fluorinated MgO(111) (13.1 bridging F/nm²) after O → 2 F exchange at 4.4 sites per nm² (0.92 nm² cell) was studied in r²SCAN+rVV10 (remark: a rebuilt layer, which a real surface needn't reach; from a provisional projection), where its mean ICOHP of the intact back bonds to F before the modification (lifted surface Mg bonded to 2 F of the added atoms) equals -1.32 eV and its mean ICOHP of the intact back bonds to F after the modification (lifted surface Mg bonded to 2 F of the added atoms) equals -1.14 eV.